DFT results

We ran r2SCAN+rVV10 on CsBaTa6Cl18 (space group P-31c, no. 163) and found that its principal EFG component Vzz at the Cs site is 3.55 ×10²¹ V/m², its Cs quadrupolar asymmetry parameter ηQ is 0.00, its modulus of the cesium nuclear quadrupole coupling e²Qq/h is 0.295 MHz, its highest Cs NQR frequency is 0.063 MHz, its principal EFG component Vzz at the Ba site is 1.22 ×10²¹ V/m² and its Ba quadrupolar asymmetry parameter ηQ is 0.00.

We ran r2SCAN+U on CdCo(AsO4)(OH) (space group Pnma, no. 62) and found that its NN H–O separation is 0.98 angstrom, its NN As–O separation is 1.69 angstrom, its NN Co–O separation is 1.99 angstrom and its NN Cd–O separation is 2.16 angstrom.

We ran DFT-r2SCAN on Zr4VNi4P4 (space group I4/m, no. 87) and found that its NN Ni–P separation is 2.28 angstrom, its NN V–P separation is 2.65 angstrom and its NN Zr–P separation is 2.66 angstrom.

When RhPdGaAl (space group P4mm, no. 99) is calculated with DFT-r2SCAN, the Rh 4d electron count per atom (filled states) is 8.5, the centroid of the occupied Rh 4d PDOS (EF = 0) is -3.30 eV, the Pd 4d electron count per atom (filled states) is 9.3, the centroid of the occupied Pd 4d PDOS (EF = 0) is -4.05 eV, the Ga 4s electron count per atom (filled states) is 1.0 and the centroid of the occupied Ga 4s PDOS (EF = 0) is -8.10 eV.

We ran r2SCAN+rVV10 on C13H12N2O2 (space group P-1, no. 2) and found that its VB1–VB2 splitting is 0.01 eV.

We ran r2SCAN+rVV10 on TaSeS (space group P3m1, no. 156) and found that its wavelength of the dip in reflectivity is 400 nm and its R at the reflectance dip is 21 %.

We ran r2SCAN+U+rVV10 on KMgNiCl6 (space group C2) and found that its largest local spin moment inside an integration sphere is 1.19 μ_B.

We ran DFT-r2SCAN on YZr4N6 (space group Cmcm, no. 63) and found that its V/N is 12.8 Å³/atom.

When Sr2LaNi9 (space group R-3m, no. 166) is calculated with DFT-r2SCAN, the plasma frequency ωp is 2.63 eV, the vF,rms is 2.57 ×10⁵ m/s, the product of electrical resistivity ρ and carrier mean free path λ is 19.9 ×10⁻¹⁶ Ω m², the minimum unscreened plasma frequency is 2.35 eV, the highest plasma frequency ωp in any direction is 2.76 eV and the ρ × λ (best axis) is 18.3 ×10⁻¹⁶ Ω m².

We ran DFT-r2SCAN on CaY3Ru2 (space group P4/mmm) and found that its Y 4d electron count per atom (filled states) is 2.0, its centroid of the occupied Y 4d PDOS (EF = 0) is -1.69 eV, its Ru 4d electron count per atom (filled states) is 7.5 and its centroid of the occupied Ru 4d PDOS (EF = 0) is -1.67 eV.

We ran r2SCAN+rVV10 on Cs3Tl3SrI8 (space group R-3m, no. 166) and found that its principal EFG component Vzz at the Cs site is -5.02 ×10²¹ V/m², its Cs quadrupolar asymmetry parameter ηQ is 0.01, its modulus of the cesium nuclear quadrupole coupling e²Qq/h is 0.416 MHz, its highest Cs NQR frequency is 0.089 MHz, its principal EFG component Vzz at the Tl site is 2.68 ×10²¹ V/m² and its Tl quadrupolar asymmetry parameter ηQ is 0.40.

We ran DFT-r2SCAN on Ca3LaPt8 (space group R3m, no. 160) and found that its density of states at the Fermi level with spin-orbit coupling is 0.85 per eV per atom and its spin-orbit-corrected cohesive energy E_coh is 5.31 eV per atom.